First-principles data

Q: What does PBEsol Born charges give for the cell's unreacted O-H bonds (5, held in place) around the step O-H* + GaMe3 → O-GaMe2* + CH4 on SiO2(101) (α-cristobalite, 4.9 single silanols/nm²) (simulation cell of 1.6 nm²) (remark: not checked against measurements; rough, from few k-points)?
A: The ΣI_IR of their stretches (before the step, E ∥ surface normal) is 34 km/mol.

Q: What does B2GP-PLYP-D3(BJ)//ωB97X-D3(BJ) give for the gas-phase EI fragmentation GaH(PH3) + e⁻ → [Ga(PH3)]⁺ + H + 2e⁻ (remark: not checked against measurements)?
A: The thermodynamic threshold energy at 0 K is 8.01 eV.